Simulation summary

CuMgInTe3 (Cm) by r2SCAN → shear modulus 18 GPa, Young's modulus E 47 GPa
MgSiAsP(102) (I212121) by r2SCAN+rVV10 → surface energy 0.94 J/m2
ordered MgSe0.2S0.8 (C2/m) by r2SCAN → magnetic moment per atom 0.00 μB/atom
Ca2Al3Si (P6/mmm) by r2SCAN → magnetic moment per atom 0.00 μB/atom